polar orthorhombic (Pca21) HfO2 with N on 3.12% of the anion sites and H on 3.12% of the anion sites, stress-free, Hf32O60N2H2 cell by HSE06 (remark: not checked against measurements) -> theoretical band-gap energy (counting any defect levels) 5.54 eV
monoclinic (P21/c) Hf0.5Zr0.5O2 with C on 3.12% of the anion sites and compensating vacancies on 3.12% of the O sites, stress-free, one quasi-random Hf16Zr16C2O60 cell by PBEsol (remark: not checked against measurements) -> theoretical band-gap energy (counting any defect levels) 2.54 eV
3-layer stack of α-In2Se3-type Ga2Se3 (fourfold side down) in AbBcA BcCaB CaAbC stacking, atomic planes listed from the bottom, A/B/C for anions and a/b/c for cations by rev-vdW-DF2 with spin-orbit coupling (remark: not checked against measurements; rough, as the gap is nearly or fully closed; a negative gap means that bands overlap) -> theoretical band-gap energy -0.07 eV
wurtzite ZnS alloyed with Ca at 25% of the cation sites, cell and ions relaxed to zero stress, single Zn36Ca12S48 SQS cell by r2SCAN (remark: the same calculation in HSE06 missed its lab check) -> theoretical band-gap energy (counting any defect levels) 2.79 eV
wurtzite GaN alloyed with Cr at 8.33% of the cation sites, cell and ions relaxed to zero stress, single Ga44Cr4N48 SQS cell by HSE06 on r2SCAN+rVV10 geometries (remark: this method missed its lab check) -> theoretical band-gap energy (counting any defect levels) 1.95 eV
bilayer of HfSSe (Se-Hf-S from the bottom) on HfSSe (S-Hf-Se from the bottom) in AbC AbC stacking, atomic planes listed from the bottom, A/B/C for anions and a/b/c for cations by HSE06 on r2SCAN+rVV10 geometries (remark: not checked against measurements) -> theoretical band-gap energy 1.48 eV
wurtzite Al0.75Sc0.25N with Ca on 2.08% of the cation sites and Si on 2.08% of the cation sites, stress-free, one quasi-random Al34Sc12SiCaN48 cell, lowest unconstrained path found for polarization reversal in 48 formula units by HSE06 on r2SCAN+rVV10 geometries -> theoretical band-gap energy (at the transition state) 4.43 eV
polar Pca2₁ phase of HfO2 with 6.25 cat.% Si and 6.25 cat.% Ce, cell and ions relaxed to zero stress, single Hf28Si2Ce2O64 SQS cell by HSE06 on r2SCAN+rVV10 geometries (remark: not checked against measurements) -> theoretical band-gap energy (counting any defect levels) 4.15 eV
magnesium and vanadium co-doped AlN, hexagonal BN-like polymorph with planarity enforced, 25% and 12.5% of cation sites respectively, cell and ions relaxed to zero stress, single Al30Mg12V6N48 SQS cell by HSE06 on r2SCAN+rVV10 geometries (remark: this method missed its lab check) -> theoretical band-gap energy (counting any defect levels) 1.17 eV
a parallel bilayer of MgBr2 in AbC BcA stacking, sites lettered from the bottom, anions in capitals by HSE06 on r2SCAN+rVV10 geometries (remark: not checked against measurements) -> theoretical band-gap energy 5.92 eV
layered hexagonal (held flat) AlN with Ca on 16.7% of the cation sites and Sn on 16.7% of the cation sites, stress-free, one quasi-random Al32Ca8Sn8N48 cell by HSE06 on r2SCAN+rVV10 geometries (remark: this method missed its lab check) -> theoretical band-gap energy (counting any defect levels) 2.09 eV
tetragonal (P42/nmc) HfO2 with Sc on 6.25% of the cation sites and compensating vacancies on 1.56% of the O sites, clamped to the polar phase's (111) plane at +3% biaxial strain, in its own lowest orientation, one quasi-random Hf30Sc2O63 cell by HSE06 on r2SCAN+rVV10 geometries (remark: not checked against measurements; the tetragonal cell is distorted, and is tetragonal only on average) -> theoretical band-gap energy (counting any defect levels) 5.59 eV